{"compound": "Nb2RuPt", "space_group": "P4/mmm", "system": "(110) surface, 4.0 Å film", "method": "r2SCAN meta-GGA", "remark": "doubtful", "electronic density of states near the Fermi level (within about 0.2 eV) [states/eV per atom]": 0.977}